First-principles data

At the r2SCAN level, TiGaH6 in R-3m shows an electronic DOS in a window of about ±0.2 eV centered on the Fermi energy of 0.153 states/eV per atom, an arithmetic mean of the Voigt and Reuss shear moduli of 59.36 GPa, a Young's modulus (Voigt–Reuss–Hill average) of 149.8 GPa, a νH of 0.262, a polycrystalline longitudinal elastic wave velocity vl of 6.818 km s⁻¹ and a S-wave velocity of the polycrystalline material of 3.871 km s⁻¹. At the HISS level, HfTi2Ga4 in Immm shows an electronic DOS in a window of about ±0.2 eV centered on the Fermi energy of 0.324 states/eV per atom.